DFT results

cyclo[C(CHCH3)CHCHCHCH]_ads → cyclo[C(CHCH2)CHCHCHCH]_ads + H_ads at the Al/Ir-terminated IrAl(110) surface; harmonic transition-state theory on rev-vdW-DF2 (remark: this method missed its lab check on barriers); log10 k_fwd (s⁻¹) at 200 °C 7.1; log10 k_fwd (s⁻¹) at 300 °C 7.9; log10 k_fwd (s⁻¹) at 400 °C 8.6; common logarithm of the rate constant of the back reaction in s⁻¹ per site, at 300 °C and unit coverages 3.9; reactive sticking coefficient at 300 °C (log10) 0.0
Si-doped GaN (P63mc, 2.08% of Ga sites substituted, 9.2×10²⁰ cm⁻³), periodic charge-neutral doping, pristine r2SCAN lattice constants, SOC not included; HSE06 on r2SCAN geometries (remark: not checked against measurements); rigid-band Fermi level above the CBM of the pristine host at the same electron density 1.159 eV; electronic density of states at E_F from the undoped band structure, rigidly filled with the same number of conduction electrons 1.6e+21 per eV per cm³